DFT results

r²SCAN predicts that a Ga atom (bonded to 4 O; 2.82 Å from the defect) at interstitial H (charge -1; as H on metal; nearest metals Zn at 1.6 Å, Zn at 1.9 Å, Zn at 2.6 Å, Ga at 2.8 Å and Zn at 3.2 Å) in amorphous In-Ga-Zn oxide (In:Ga:Zn = 1:1:2) (remark: such values missed their lab check; a learned potential made the glass; usually not the lowest form at this charge) has a C_Q(⁷¹Ga) of 16.9 MHz and an asymmetry parameter of the nuclear quadrupole interaction of 0.75. DD-r2SCAN predicts that a H–N defect pair (H_i–N_C) in 3C-silicon carbide (most stable geometry for each charge state) (remark: not checked against measurements) has a relaxation volume ΔV_rel of the 0 charge state of -0.5 Å3, a (dE_f/dε_∥)_min over orientations, (001) biaxial strain, tension positive, q = 0 of 7 meV/%, a maximum dE_f/dε over defect orientations for biaxial tensile strain in the (001) plane, charge state 0 of 17 meV/%, a lowest slope of formation energy vs. tensile strain among defect orientations, uniaxial stress along [110], charge 0 of -5 meV/% and a strain sensitivity of the defect formation energy under [110] uniaxial tensile stress, signed maximum over orientations (q = 0) of 24 meV/%.